Computed values

According to G₀W₀@r²SCAN + r²SCAN relaxation energies, Ir_{Ge} in zinc-blende Ge0.5Si0.5 (remark: spin-orbit coupling matters here, and is left out; less sure for a partly filled d or f shell; not converged with the cell's size; not checked against measurements) has a trap level E_t − E_v (1+/0) of 0.40 eV and a trap level E_t − E_v (0/1−) of 0.86 eV.

At the HSE06 hybrid DFT level, Ta on Cu's site in Cu2O [Pn-3m] shows a nearest-neighbour Ta–O distance, charge state +3 of 1.89 Å, a distance of the Ta atom from the lattice site, charge +3 of 1.01 Å, a nearest-neighbour Ta–O distance, charge state +1 of 1.96 Å, a distance of the Ta atom from the lattice site, charge +1 of 0.04 Å, a nearest-neighbour Ta–O distance, charge state 0 of 1.82 Å and a distance of the Ta atom from the lattice site, charge 0 of 0.65 Å.

At the rev-vdW-DF2 level, tetragonal NbO2 [I41/a] shows an atomic volume of 11.7 Å3/atom.

At the r²SCAN with HSE06 band edges level, Li_{C} in 4H-SiC (at the 2a Wyckoff position, CN = 4 (Si), d_avg = 1.89 Å, growth conditions most favourable for incorporation, Δμ(Li) = -0.42 eV, Δμ(C) = -0.59 eV, zero = pure element) (remark: not checked against measurements) shows a formation energy in the +2 charge state with the Fermi level at the valence band maximum of 2.66 eV, a formation energy in the +1 charge state with the Fermi level at the valence band maximum of 4.27 eV, a formation energy in the 0 charge state with the Fermi level at the valence band maximum of 6.35 eV, a formation energy in the -1 charge state with the Fermi level at the valence band maximum of 8.62 eV, a formation energy in the -2 charge state with the Fermi level at the valence band maximum of 12.35 eV and an E_form (E_F at midgap) of 5.80 eV.

According to r2SCAN meta-GGA, a substrate-free layer, 1.14 nm thick, parallel to the (100) plane of cubic Rh [Fm-3m] (6-atomic-layer film with current flowing along [001] at 300 K) (remark: not checked against measurements) has a Sharvin conductance per width G_Sh/W at a Fermi-level offset of -0.2 eV of 28.0 G₀/nm, a Sharvin conductance per width G_Sh/W at a Fermi-level offset of -0.1 eV of 28.4 G₀/nm, a Sharvin conductance per width G_Sh/W at a Fermi-level offset of +0.1 eV of 26.6 G₀/nm and a Sharvin conductance per width G_Sh/W at a Fermi-level offset of +0.2 eV of 27.5 G₀/nm.

At the r2SCAN meta-GGA level, an O atom (bonded to 1 In and 4 Zn; to 2 In and 3 Zn without the defect; 2.77 Å from the defect) at interstitial H (charge -1; as H on metal; nearest metals In at 1.9 Å, In at 1.9 Å, In at 3.1 Å, Zn at 3.1 Å and Zn at 3.2 Å) in amorphous In-Zn oxide (In:Zn = 1:2) (remark: not checked against measurements; a learned potential made the glass; usually not the lowest form at this charge; without the cell's charged background, about 0.2 eV higher per unit of positive charge; with the core hole its sign may differ) shows an O 1s BE shift (initial state only) vs. mean O BE of the defect-free film of 0.25 eV and an O 1s binding energy shift in the initial-state approximation, relative to the same atom without the defect of -0.39 eV.

At the HSE06 on r²SCAN geometries level, an O atom (bonded to 1 Ga and 3 Zn; 3.41 Å from the defect) at interstitial H (charge -1; as a hydroxyl; nearest metals Zn at 2.5 Å, Zn at 2.5 Å, Ga at 2.7 Å, In at 2.9 Å and Ga at 3.0 Å) in amorphous InGaZnO4 (remark: such values missed their lab check; a learned potential made the glass; it may ionize in a larger cell; metals trap two of the electrons, and in HSE06 such forms are almost never as stable as charge +1) shows a ¹⁷O quadrupole coupling constant (C_Q) of -2.25 MHz.

According to r2SCAN meta-GGA, an O atom (bonded to 4 In; to 3 In without the defect; 2.47 Å from the defect) at an O vacancy holding two H (charge 0; as two H on metals; the missing O was bonded to 4 In; nearest metals In at 2.2 Å, In at 2.2 Å, In at 2.2 Å, In at 2.3 Å and In at 3.7 Å) in amorphous In-Ga-Zn oxide (In:Ga:Zn = 4:1:1) (remark: not checked against measurements; a learned potential made the glass; includes a lasting rearrangement of the glass; with the core hole its sign may differ) has an O 1s BE shift (initial state only) vs. mean O BE of the defect-free film of -0.04 eV and an O 1s binding energy shift in the initial-state approximation, relative to the same atom without the defect of -0.12 eV.

At the LC-ωPBE-D3(BJ)/SMD//B3LYP-D4 level, the aqueous cleavage of the Sn-O bond of Sn(OH)3-OSn(OH)3 (a cluster model of SnO2) by F⁻ (6 further explicit waters, etchant at 1 mol/L, a path on which the metal first binds the new group) (remark: this method missed its lab check; no saddle was found, so a constrained structure stands in for it; includes the metal's uptake of water; the metal may hold too few waters; forms with a further bridge, which can be much lower, were left out) shows a free energy at 25 °C of the third activated complex (cleavage of the Sn-O bond) with the separated reactants taken as zero of -55.3 kJ/mol.

According to scalar-relativistic Hartree-Fock, a free pair of neutral tellurium and bismuth atoms (lowest-energy state found, zero impact parameter, as a function of c.m. collision energy) (remark: not checked against measurements) has a r_min at 300 eV of 1.062 Å, a r_min at 1000 eV of 0.794 Å and a r_min at 3000 eV of 0.580 Å.

At the r²SCAN+rVV10 level, a substrate-free Hf0.5Zr0.5O2 film with a thickness of 5 cation layers, cut parallel to the (111) plane of the polar Pca21 crystal (polar axis along c, alternating Hf and Zr planes, 1 NH3 adsorbed per 45 Å² surface cell on each side) (remark: not checked against measurements) shows an interlayer spacing between cation layers 1 and 2 (numbered from the positively polarized surface) of 2.911 Å, an interlayer spacing between cation layers 2 and 3 (numbered from the positively polarized surface) of 2.970 Å, an interlayer spacing between cation layers 3 and 4 (numbered from the positively polarized surface) of 2.968 Å and an interlayer spacing between cation layers 4 and 5 (numbered from the positively polarized surface) of 2.958 Å.

At the r²SCAN with half a core hole level, an O atom (neighbours Zn at 1.85 Å (which has 3 O), Zn at 1.90 Å (4 O), Zn at 1.94 Å (4 O); 2.81 Å from the defect) at an O vacancy (charge 0; the missing O was bonded to 1 In, 1 Ga and 1 Zn; nearest metals Ga at 1.7 Å, In at 1.8 Å, Zn at 2.5 Å, Zn at 3.3 Å and Zn at 3.5 Å) in amorphous 1:3:6 indium-gallium-zinc oxide (spectral broadening 1 eV, measured ZnO peak used as the energy calibration standard) (remark: such values missed their lab check; a learned potential made the glass) shows a rising-edge energy at 0.25 Mb in the O K-edge absorption spectrum of 531.09 eV, a center of gravity of the O K-edge absorption from 528 to 548 eV of 538.54 eV, a X-ray absorption peak energy E_p (O K edge, 1st of 4 peaks) of 535.3 eV, a position of the 2nd of 4 oxygen K-edge absorption peaks of 536.8 eV, a photon energy at the 3rd of 4 O K-edge absorption maxima of 542.7 eV and an O K-edge NEXAFS peak position (4th of 4) of 545.9 eV.

According to r²SCAN+rVV10//rev-vdW-DF2, SiH3SiH2SiH2* → SiH3SiH2* + SiH2* on the Si-terminated C49-TiSi2(021) surface (a < c < b) (remark: not checked against measurements) has a surface reaction energy ΔE, each adsorbate in its own cell of -0.56 eV.

At the DFT (PBEsol) level, Rh6Sn4B [P63/mmc] (r2SCAN structure) shows a product of bulk resistivity and electron mean free path for current along a, with constant mean free path of 49.3 ×10⁻¹⁶ Ω m², a resistivity–mean free path product for transport along c, constant-λ approximation of 22.0 ×10⁻¹⁶ Ω m² and a ratio λ/⟨σ⟩ of mean free path to direction-averaged conductivity (constant λ) of 34.9 ×10⁻¹⁶ Ω m².

According to ωB97M-V//ωB97X-D3(BJ), gaseous SiH(OH2) (name: aquahydridosilicon) (remark: not checked against measurements) has an adiabatic EA with the anion optimized to a complex of weakly interacting fragments of 0.97 eV.

At the rev-vdW-DF2 level, PH3 adsorbed on Ru(0001), with a full layer of H in fcc hollows (coverage 0.99 per nm², intact) shows a shortest P_ads–Ru_surf bond distance of 2.33 Å.